DFT results

Formula & Symmetry & System & observed & Method & Remark & Result \\
\hline
tetragonal CoCu2 & I4/mmm & (0 0 1) slab, 22.5 Å slab & - & DFT (PBE) & - & E_surf 1.5 J/m^2 \\
BP & - & sheet & - & MS2 & - & valence band maximum below the vacuum level 5.2 eV \\
alpha′-CoFe & - & (1 1 0) slab, 5.9 Å slab & - & DFT (PBE) & - & E_vac − EF 4.9 eV \\
trigonal ScAlN2 & P3m1 & - & - & BLYP & - & computed Eg 3.4 eV \\
EuGe2 & P6/mmm & (11-20) surface, 8.8 Å film & - & DFT (PBE) & - & magnetic moment 2.3 μB per atom \\
tetragonal Ti2NbN3 & I4/mmm & (0 0 1) slab, 19.2 Å slab & - & LDA (VWN) & - & computed Eg 0.0 eV \\
orthorhombic HfTiSi4 & Amm2 & - & - & PET-OMAD-S (machine-learned potential) & - & G_VRH 94.46 GPa; aggregate Young's modulus Y (VRH) 229.1 GPa; Poisson's ratio from the Hill-averaged bulk and shear moduli 0.213; polycrystalline longitudinal elastic wave velocity vl 6.416 km s⁻¹; S-wave velocity of the polycrystalline material 3.876 km s⁻¹; Debye temperature (elastic) 518.3 K \\
Sb2Se3 & Pnma & - & - & r2SCAN+D3(BJ) & - & orientationally averaged effective hole mass (harmonic average) 0.425 m0 \\
monoclinic SnGe2O6 & C2/c & - & - & LAK & doubtful: it includes the strain energy of another functional's geometry & enthalpy of formation -1.8 eV per atom \\
MnP-type chromium phosphide & Pnma & (1 0 0) slab, 5.3 Å slab & - & r2SCAN meta-GGA & doubtful: it includes the strain energy of another functional's geometry & E_surf 2.7 J/m^2 \\
indium monoselenide & - & gallium incorporated on the indium sublattice (GaIn) in a sheet, 1 in every 16 substituted & - & r2SCAN meta-GGA & - & EA 3.6 eV \\
C14 SrMg2 & - & (10-10) slab, 11.1 Å slab & - & DFT (PBEsol) & - & E_vac − EF 2.8 eV \\
Cs2CdPbF6 & Fm-3m & - & - & DFT (PBEsol) & - & lattice parameter along the a axis 9.271 angstrom \\
rock-salt InN & Fm-3m & (001) surface, 14.0 Å film & - & PET-OMAD-S (machine-learned potential) & - & E_surf 0.8 J/m^2 \\
MoRu & P-6m2 & (11-20) surface, 8.3 Å film & - & PET-MAD-S 1.6 (machine-learned potential) & - & E_surf 2.8 J/m^2 \\
trigonal titanium orthosilicate & P321 & - & - & DFT (PBEsol) & - & computed widest band gap in the vicinity of the Fermi level 3.638 eV; computed highest occupied to lowest unoccupied eigenvalue gap 3.638 eV \\
Ti2ZrCN2 & I4mm & (110) surface, 8.7 Å film & - & DFT (PBEsol) & - & E_surf 1.5 J/m^2 \\
alpha-magnesium chloride & R-3m & ultrathin sheet, thickness of 2 layers & - & PBE+D3(BJ) & - & cleavage energy 0.2 J/m^2 \\
monoclinic ferrous metasilicate & C2/c & - & - & DFT-LDA & - & magnetic moment 0.8 μB per atom \\
tetragonal NiFe & P4/nmm & (1 1 0) slab, 3.5 Å slab & - & DFT (PBE) & - & E_surf 2.3 J/m^2 \\
orthorhombic diplatinum silicide & Fmmm & nickel incorporated on the platinum sublattice (NiPt), +1.2% biaxial strain in the (110) plane, 1/16 doping & - & DFT (PBE) & doubtful & substitution energy E_sub 0.5 eV \\
orthorhombic LaCu3Ni2 & Cmmm & - & LaCu3Ni2 (P6/mmm): formation enthalpy = -107.5 kJ/mol (298 K) & PET-OMat-S (machine-learned potential) & - & enthalpy of formation -0.2 eV per atom \\
CrB-type calcium monosilicide & Cmcm & (1 0 0) slab, 9.0 Å slab & - & DFT (PBEsol) & - & ⟨dNN⟩ 2.715 angstrom; z_max − z_min of the slab's atomic positions 6.858 angstrom; min. internuclear distance 2.357 angstrom \\
zirconium germanate & - & (001)-oriented slab, thickness ~10 Å, Se replacing the outermost O atoms & - & PBE0@PBE & - & computed Eg 2.0 eV \\